{"compound": "bare (111)-oriented iridium surface", "system": "C atom (bonded to N and 3 C) of intact adsorbed tBuNH2, coverage 0.98 per nm²", "method": "r²SCAN+rVV10", "C–N bond length [angstrom]": 1.51, "shortest C–C bond length [angstrom]": 1.52, "longest C-C bond distance [angstrom]": 1.53, "Δz above the uppermost heavy atom of the adsorbate-free surface [angstrom]": 3.4}
{"compound": "diamond-cubic germanium", "space_group": "Fd-3m", "system": "C_Ge-N_Ge complex, at the measured lattice, charge -3, C1 symmetry", "method": "hybrid DFT (HSE06)", "d(C–N) at the defect (64-atom host supercell, 1 k-point) [angstrom]": 1.232}